At the GGA-PBE level, SnCrNb (space group Ima2) shows an energy of formation of 0.17 eV/atom.

According to GGA-PBE, TiZr4HfN6 (space group Cm) ((100) in-plane biaxial strain of -1.2%) has a density of states within about 0.4 eV of the Fermi level of 0.299 states/eV per atom, an energy relative to the unstrained cell of 4.829 meV/atom and a mean in-plane stress, positive in tension of -5.537 GPa.

At the GGA-PBEsol level, CaSrPI (space group Pmm2) (at a pressure of 1.5 GPa) (remark: without LO-TO splitting) shows a top optical phonon of 318 cm-1.

According to r²SCAN, Nb2CB (space group R-3m) has a density of states within about 0.2 eV of the Fermi level of 0.371 states/eV per atom and a mean Fermi velocity of 5.400 10⁵ m/s.